crystal, space group, theory, "figure of merit zT at 600 K and optimal electron doping, with κl scaled from its 300 K value"
SrCu2GeSe4, Ama2, "derived from AMSET without the carriers' screening of phonons (r²SCAN's bands fitted to HSE06's, with spin-orbit coupling), and from the phonons' Boltzmann equation (r²SCAN)", 0.545
LiGaSi, F-43m, "derived from AMSET without the carriers' screening of phonons (r²SCAN's bands fitted to HSE06's, with spin-orbit coupling), and from the phonons' Boltzmann equation (r²SCAN)", 0.513